{"formula": "InGaAsP", "sg": "R3m", "case": "at 600 K", "xc": "r2SCAN+rVV10", "median phonon MFP for thermal transport [nm]": 110, "median group speed of heat-conducting phonon modes [km s⁻¹]": 2.5, "median phonon lifetime (heat-carrying modes) [ps]": 44}